aluminium (Al) [Fm$\bar{3}$m], substrate-free layer, 2.99 nm thick, parallel to the (111) plane, 13 atomic layers thick, [10$\bar{1}$] transport at 300 K, states projected onto atom-centered spheres by r²SCAN => layer-resolved ballistic conductance fraction (layer 1 from the top) 9.1 %, layer-resolved ballistic conductance fraction (layer 2 from the top) 8.2 %, layer-resolved ballistic conductance fraction (layer 3 from the top) 7.5 %, layer-resolved ballistic conductance fraction (layer 4 from the top) 7.5 %, layer-resolved ballistic conductance fraction (layer 5 from the top) 7.1 %, layer-resolved ballistic conductance fraction (layer 6 from the top) 7.2 %
copper (Cu) [Fm$\bar{3}$m], substrate-free layer, 1.86 nm thick, parallel to the (111) plane, 9 atomic layers thick, [10$\bar{1}$] transport at 300 K, states projected onto atom-centered spheres by r²SCAN => layer-resolved ballistic conductance fraction (layer 1 from the top) 11.6 %, layer-resolved ballistic conductance fraction (layer 2 from the top) 10.7 %, layer-resolved ballistic conductance fraction (layer 3 from the top) 11.1 %, layer-resolved ballistic conductance fraction (layer 4 from the top) 11.0 %, layer-resolved ballistic conductance fraction (layer 5 from the top) 11.0 %